an isolated pair of neutral H and Fe atoms, lowest electronic state found, relative to the separate atoms by scalar-relativistic ωB97M-V (remark: not checked against measurements) -> E_int at R = 0.6 Å 33.36 eV, E_int at R = 0.7 Å 18.76 eV, E_int at R = 0.8 Å 10.45 eV, E_int at R = 0.9 Å 5.417 eV, E_int at R = 1 Å 2.286 eV, E_int at R = 1.1 Å 0.338 eV
V_O with 2 added H near the a-Al₂O₃/a-InGaZnO₄ interface, a-Al₂O₃ side of interface 2, d = 5.1 Å by HSE06 hybrid DFT (remark: one site in one model; includes a wider rearrangement of the stack; a lower structure may be missing; not checked against measurements) -> E_b relative to 2 free H atoms (positive if bound), at fixed charge q = +2 4.91 eV